First-principles data

When the gas-phase dissociative ionization e⁻ + PPhCl2 → PPhCl⁺ + Cl + 2 e⁻ is calculated with ωB97M-V//ωB97X-D3(BJ) (remark: not checked against measurements), the thermochemical threshold E_th(0 K) is 10.75 eV.
When the gas-phase dissociative ionization e⁻ + BMe2Et → BMeEt⁺ + CH3 + 2 e⁻ is calculated with ωB97M-V//ωB97X-D3(BJ) (remark: not checked against measurements), the thermochemical threshold E_th(0 K) is 10.28 eV.
When ion-pair production in the gas phase (e + PdOBr → PdO⁺ + Br⁻ + e) is calculated with ωB97M-V//ωB97X-D3(BJ) (remark: not checked against measurements), the thermochemical threshold E_th(0 K) is 7.93 eV.
We ran PBE0-D3(BJ)//ωB97X-D3(BJ) on the gas-phase ion-pair formation e⁻ + GeF4(OMe2) → GeF4⁻ + Me2O⁺ + e⁻ (remark: not checked against measurements) and found that its thermochemical threshold E_th(0 K) is 8.49 eV.
We ran ωB97M-V//ωB97X-D3(BJ) on the gas-phase dissociative electron attachment e⁻ + Mo(PF3)3 → Mo(PF3)2 + PF3⁻ (remark: not checked against measurements; a ground state's spin is unsure) and found that its thermochemical threshold E_th(0 K) is 2.86 eV.
When the gas-phase dissociative electron attachment e⁻ + BMe(PH3) → B(PH3) + CH3⁻ is calculated with B2GP-PLYP-D3(BJ)//ωB97X-D3(BJ) (remark: not checked against measurements; a ground state's spin is unsure), the thermochemical threshold E_th(0 K) is 3.72 eV.
When the gas-phase dissociative ionization e⁻ + SbFCl → SbCl⁺ + F + 2 e⁻ is calculated with CCSD(T)//ωB97X-D3(BJ) (remark: not checked against measurements), the thermochemical threshold E_th(0 K) is 12.73 eV.
When electron attachment to an isolated CH₃CF₂CH₃ molecule with dissociation into neutral CH₃CF₂ and the CH₃⁻ anion (parent molecule: 2,2-difluoropropane) is calculated with ωB97M-V//ωB97X-D3(BJ) (remark: not checked against measurements), the thermochemical threshold E_th(0 K) is 4.05 eV.
When the gas-phase dissociative electron attachment e⁻ + Me2SO2 → CH3SO2⁻ + CH3 (parent molecule: dimethyl sulfone) is calculated with PBE0-D3(BJ)//ωB97X-D3(BJ) (remark: not checked against measurements), the thermochemical threshold E_th(0 K) is 0.65 eV.
We ran B2GP-PLYP-D3(BJ)//ωB97X-D3(BJ) on the ionizing collision of an electron with a free InHCl₂ molecule producing InCl₂ + H⁺ + 2e (remark: not checked against measurements) and found that its thermochemical threshold E_th(0 K) is 16.32 eV.
When the gas-phase dissociative electron attachment e⁻ + i-C4H10 → iPr + CH3⁻ (parent molecule: isobutane) is calculated with r²SCAN-D4//ωB97X-D3(BJ) (remark: not checked against measurements), the thermochemical threshold E_th(0 K) is 3.41 eV.
We ran r²SCAN-D4//ωB97X-D3(BJ) on the gas-phase dissociative electron attachment e⁻ + TiCp2Cl → TiCp2 + Cl⁻ (remark: not checked against measurements) and found that its thermochemical threshold E_th(0 K) is 0.88 eV.
We ran r²SCAN-D4//ωB97X-D3(BJ) on dissociative electron attachment to gas-phase Ti(NH₂) giving NH₂⁻ and Ti (remark: not checked against measurements; a ground state's spin is unsure) and found that its thermochemical threshold E_th(0 K) is 3.46 eV.
We ran r²SCAN-D4//ωB97X-D3(BJ) on the gas-phase dissociative electron attachment e⁻ + TiF2Cl → TiFCl⁻ + F (remark: not checked against measurements; a ground state's spin is unsure) and found that its thermochemical threshold E_th(0 K) is 5.38 eV.
We ran PBE0-D3(BJ)//ωB97X-D3(BJ) on the gas-phase dissociative ionization e⁻ + Hf(NMe2)2 → Hf(NMe2)⁺ + NMe2 + 2 e⁻ (remark: not checked against measurements) and found that its thermochemical threshold E_th(0 K) is 9.71 eV.
We ran CCSD(T)//ωB97X-D3(BJ) on the gas-phase dissociative ionization e⁻ + GeMe3Br → GeMe2Br⁺ + CH3 + 2 e⁻ (remark: not checked against measurements) and found that its thermochemical threshold E_th(0 K) is 10.32 eV.
We ran ωB97M-V//ωB97X-D3(BJ) on the ionizing collision of an electron with a free MnOBr₂ molecule producing MnBr₂ + O⁺ + 2e (remark: not checked against measurements; the double hybrid and the other functionals disagree) and found that its thermochemical threshold E_th(0 K) is 15.90 eV.
We ran r²SCAN-D4//ωB97X-D3(BJ) on the gas-phase dissociative ionization e⁻ + Si(NH2)(NMe2)2 → Si(NMe2)2⁺ + NH2 + 2 e⁻ (remark: not checked against measurements) and found that its thermochemical threshold E_th(0 K) is 9.82 eV.
When the reaction Mn(O₂CH)₂(g) + e⁻ → Mn(O₂CH)⁺(g) + O₂CH(g) + 2e⁻ is calculated with PBE0-D3(BJ)//ωB97X-D3(BJ) (remark: not checked against measurements), the thermochemical threshold E_th(0 K) is 12.04 eV.
We ran ωB97M-V//ωB97X-D3(BJ) on the gas-phase ion-pair formation e⁻ + Ru(acac)2 → Ru(acac)⁺ + acac⁻ + e⁻ (acac: acetylacetonato) (remark: not checked against measurements) and found that its thermochemical threshold E_th(0 K) is 8.25 eV.
We ran ωB97M-V//ωB97X-D3(BJ) on the gas-phase ion-pair formation e⁻ + SiH2(NHtBu) → SiH2⁻ + NHtBu⁺ (rearranged) + e⁻ (remark: not checked against measurements) and found that its thermochemical threshold E_th(0 K) is 7.05 eV.
We ran ωB97M-V//ωB97X-D3(BJ) on the gas-phase dissociative ionization e⁻ + GeCl2(NMe3) → GeCl2⁺ + NMe3 + 2 e⁻ (remark: not checked against measurements) and found that its thermochemical threshold E_th(0 K) is 11.27 eV.
When the gas-phase reaction e + CH₂ClCH₂Cl → CH₂ClCH₂⁺ + Cl + 2e with rearrangement of the fragment ion (parent molecule: 1,2-dichloroethane) is calculated with CCSD(T)//ωB97X-D3(BJ), the thermochemical threshold E_th(0 K) is 11.21 eV.
When electron-attachment-induced CF₃ loss from gas-phase Si(CF₃)Cl₂ giving SiCl₂⁻ is calculated with B2GP-PLYP-D3(BJ)//ωB97X-D3(BJ) (remark: not checked against measurements), the thermochemical threshold E_th(0 K) is 0.52 eV.